hydroxylated monoclinic HfO2(001) surface (7.6 bridging OH/nm²), surface O atom (bonded to O and 3 Hf; 3.4 Å below the adsorbate-free surface's top heavy atom) beside reacted F2 (split into 2 × F (on Hf)), coverage 0.95 per nm² | PBEsol ΔSCF on r2SCAN+rVV10 geometries (remark: its lab check passed, but had no case like this; other products may be lower; less sure, as electrons probably drifted into a level that the hole pulls down) | O 1s BE (vs. E_vac of the adsorbate-free surface, one-point calibration to experiment) 538.01 eV | E_B(O 1s) − E_B(substrate O 1s) 2.60 eV
amorphous SiO2 with 2.1 OSiMe3 and 2.1 OH per nm², O atom (in C5H8O2; bonded to H and C; donating an H bond to O) of reacted acetylacetone (enol) (turned into C6H11O2 (with CH3 from the slab, on Si)), coverage 0.69 per nm² | r2SCAN ΔSCF on r2SCAN+rVV10 geometries (remark: its lab check passed, but had no case like this; one small patch, and a learned potential made the glass; the surface is metastable, as it has a lower form; other products may be lower) | O 1s BE (vs. E_vac of the adsorbate-free surface, one-point calibration to experiment) 537.74 eV | E_B(O 1s) − E_B(substrate O 1s) 0.16 eV | O 1s core-level shift excluding final-state screening, relative to the same line of the substrate -0.19 eV | final-state relaxation term in BE(O 1s) − BE(substrate O 1s) 0.35 eV